Calculated properties

Q: What does r2SCAN give for ordered CaPt2Ge0.5Si1.5 in P-4m2?
A: The orbital-resolved DOS at EF for Ca 3d (eV⁻¹ per Ca atom) is 0.32, the orbital-resolved DOS at EF for Pt 5d (eV⁻¹ per Pt atom) is 0.30, the orbital-resolved DOS at EF for Ge 4s (eV⁻¹ per Ge atom) is 0.029, the orbital-resolved DOS at EF for Ge 4p (eV⁻¹ per Ge atom) is 0.30 and the orbital-resolved DOS at EF for Si 3p (eV⁻¹ per Si atom) is 0.40.

Task: estimate the r2SCAN result for La2Pd3AgP4 in P-4m2.
Answer: nearest-neighbour bond length d(Pd–P) 2.42 Å, nearest-neighbour bond length d(Ag–P) 2.58 Å and nearest-neighbour bond length d(La–P) 3.20 Å

Task: estimate the r2SCAN+U result for Mg14NiAlO16 in P4/mmm.
Answer: heat of formation -2.89 eV atom⁻¹

Q: What does r2SCAN give for Ba3MnN4 in Pbca?
A: The nearest-neighbour bond length d(Mn–N) is 1.71 Å and the nearest-neighbour bond length d(Ba–N) is 2.63 Å.

Q: What does r2SCAN give for V3Ru4Ge in Pmmm?
A: The ρλ along the worst axis is 25.5 ×10⁻¹⁶ Ω m² and the degree of transport spin polarisation is 42 %.

Task: estimate the r2SCAN result for La2Cu2As3O in P2_1/m.
Answer: zz component of the O electric-field-gradient tensor in its principal axis system 1.01 ×10²¹ V/m², quadrupole asymmetry parameter for oxygen 0.07, absolute value of the nuclear quadrupole coupling constant of oxygen 0.626 MHz and frequency of the uppermost O NQR line 0.188 MHz

Task: estimate the r2SCAN result for La3Mg3PtIn2 in P-62m.
Answer: real part ε1 of the complex permittivity for 633 nm light -0.87 and ε2 at 633 nm 21

Task: estimate the r2SCAN result for Y2IrB10 in Pbam.
Answer: incompressibility 199 GPa

Task: estimate the r2SCAN+rVV10 shifted to the HSE06 gap result for Ba3La2UP6 in C2/m.
Answer: calculated absorption onset relative to the band gap 0.12 eV, direct-transition absorption onset at α = 10 × 10⁴ cm⁻¹ 1.45 eV, direct absorption coefficient at 589 nm 36 per μm and ideal solar cell efficiency for a 0.5 μm thick absorber with direct absorption only 28.9 %

Q: What does r2SCAN+U shifted to the HSE06 gap give for Na3InCr2O6 in C2/m?
A: The n(0) is 1.90, the ε_inf is 3.59, the refractive index at a wavelength of 589 nm is 1.93, the long-wavelength Δn is 0.120, the refractive-index anisotropy at 589 nm is 0.131 and the Abbe's number is 35.

Q: What does r2SCAN give for URuSb in P-62m?
A: The ρλ along the worst axis is 43.5 ×10⁻¹⁶ Ω m² and the degree of transport spin polarisation is -41 %.

Q: What does r2SCAN give for Ca3Mg2Ag3 in P63/mcm?
A: The volume is 25.0 Å³ per atom.